SrAg2Au [R3m, no. 160] was studied in vdW-DF-cx, where its volume per atom equals 24 Å3/atom.
Zr2SiGeO8 [I-4m2] was studied in rVV10, where its calculated smallest valence-to-conduction band gap at the same k-point equals 4.422 eV.
Within AM05, rhombohedral LaCuO3 is found to have a density of states N(E) averaged over approximately E_F ± 0.2 eV of 0.278 states/eV per atom.
Within DFT-r2SCAN, TaMo2N [Cmmm] is found to have an E_f of -0.3 eV atom⁻¹.
Within B3LYP, ordered InTe0.5S0.5 [Pmn21, no. 31] (+1% uniaxial strain along [001]) is found to have a calculated smallest valence-to-conduction band gap at the same k-point of 2.248 eV.
Within DFT-PBEsol, In5GaN5As [P3m1, no. 156] is found to have a volume per atom of 16 Å3/atom.
Ag2SiS3 [Cc, no. 9] was studied in DFT-HSE06, where its calculated energy band gap equals 2.5 eV.
Within AM05, Li3In [Fm-3m, no. 225] (at 3 GPa) is found to have a minimum optical phonon frequency ω_min at the Γ point (imaginary modes negative) of 241.8 1/cm.